Task: estimate the r2SCAN on HSE06 geometries result for F on O's site next to N on O's site in hexagonal La2O3 in P-3m1 (charge -1, spin 1/2, on the O site with 6 La at a mean 2.73 Å and the O site with 4 La at a mean 2.39 Å, about Cs symmetry, nucleus: La with 6 O at 2.37 to 2.97 Å and 1 N at 2.40 Å, 3.82 Å from the atom with the most spin) (remark: hardly checked against measurements for such a metal; this charge is never the stable one; the defect's images may have set the spin's place; the orbital term is left out, and may be large; the isotropic part lacks core polarization).
Answer: isotropic ¹³⁹La hyperfine coupling a 0.41 MHz and axial ¹³⁹La hyperfine coupling b (A∥ = a + 2b) 5.28 MHz